First-principles data

When monoclinic Au2N2C2SO in Pm ((001) in-plane biaxial strain of +2%) is calculated with PET-OMat-S+D3(BJ) (machine-learned potential) (remark: without LO-TO splitting), the highest phonon wavenumber at q = 0 (without LO–TO splitting) is 2229 cm-1.
We ran DFT-LDA on cubic ordered Sr0.5Ca0.5Cd in Fm-3m (remark: without LO-TO splitting) and found that its highest phonon wavenumber at q = 0 (without LO–TO splitting) is 158 cm-1.